Simulation summary

Ti3CuSi3(010) slab in Cmcm by DFT-r2SCAN -> work function 3.97 eV
Ba3NTe(110) slab in Cmcm by DFT-r2SCAN -> work function 2.23 eV
LuHf2B6(11-23) slab in R-3m by DFT-r2SCAN -> work function 3.98 eV
ZrFe4Si2(021) slab in Pnnm by DFT-r2SCAN -> work function 4.14 eV
Ce2Ta2C3 in C2/m, (001) surface by DFT-PBEsol -> work function 2.28 eV
B2 LaTl(321) slab by r²SCAN+rVV10 -> work function 3.12 eV
Ba2Ac3O2N3(001) slab in I4/mmm by r²SCAN+rVV10 -> work function 1.59 eV
Au4HgSb12(310) slab in Im-3 by DFT-r2SCAN -> work function 4.66 eV
Ta6BCN in P312, (0001) surface by DFT-r2SCAN -> work function 4.91 eV
Rh2TiGe(114) slab in I4/mmm by DFT-r2SCAN -> work function 4.17 eV
Mn3Co4Al(105) slab in I4/mmm by DFT-r2SCAN -> work function 4.05 eV
SrNi2Ge2(103) slab in I4/mmm, spin-unpolarized by DFT-PBEsol -> work function 3.64 eV
Nd5NiBi2(201) slab in Pbam by DFT-r2SCAN -> work function 3.00 eV
Ir5Si4(201) slab in P21/m by DFT-r2SCAN -> work function 5.14 eV
Pd8AuZn2(51-1) slab in C2/m by DFT-r2SCAN -> work function 5.04 eV
ScZrCo2Si2(101) slab in P21/m by DFT-r2SCAN -> work function 3.42 eV
CaRh3Te6(2-1-12) slab in P-31m by DFT-r2SCAN -> work function 4.66 eV
YPd5Hg2(116) slab in I4/mmm by DFT-r2SCAN -> work function 4.24 eV
Y2RuIr3 in R-3m, (11-20) surface by DFT-r2SCAN -> work function 4.08 eV
Ba2CuP2 in C2/m, (40-1) surface by r²SCAN+rVV10 -> work function 2.96 eV
TaIrAu(210) slab in Pnma by DFT-r2SCAN -> work function 4.87 eV
ScVRu2(221) slab in P4/mmm by DFT-r2SCAN -> work function 3.61 eV
Nb3Al2C in P4132, (310) surface by DFT-r2SCAN -> work function 4.13 eV
NiCuGe2(102) slab in Pmma, spin-unpolarized by DFT-r2SCAN -> work function 4.59 eV